Computed values

Q: What does r2SCAN give for oxygen vacancy in low-density amorphous InGaZnO4 (5.53 g/cm³) (O site avg., first neighbours = 1 In + 1 Ga + 1 Zn) (remark: a learned potential made the glass; not checked against measurements)?
A: The ΔE vs the average O site for the +2 charge state is 0.04 eV.